Calculated properties

KRb3BrCl3F4 in Amm2 was studied in HSE06 (remark: doubtful: it includes the strain energy of another functional's geometry), where its mixing energy relative to KRb$_{3}$Cl$_{4}$F$_{4}$ and KRb$_{3}$Br$_{4}$F$_{4}$ in the Amm2 structure equals -1.438 meV/atom.